Simulation summary

| crystal | space group | case | method | computed smallest direct gap [eV] | measured |
|---|---|---|---|---|---|
| scheelite CaWO₄ | - | +3% axial strain along [001] at fixed cross-section | GGA-PBEsol | 4.058 | - |
| Pb5HgSe6 | C2/m | -0.75% biaxial strain in the (001) plane | vdW-DF | 0.997 | - |
| Cs2AuRhF6 | Fm-3m | - | WC | 0.625 | - |
| rhombohedral LaAlO3 | R-3c | +1% biaxial strain in the (10-10) plane | CAM-B3LYP | 8.660 | unstrained LaAlO3 (perovskite, R-3c): band gap 5.6 eV |